Simulation summary

According to HSE06, Rb2HTeI (space group R3m) has a calculated lowest direct bandgap of 3.64 eV and a calculated Eg^SOC of 3.38 eV.